DFT results

When AgSnTe3Y (space group Cmcm) is calculated with r²SCAN+rVV10, the valence-band separation E_v1 − E_v2 is 0.08 eV.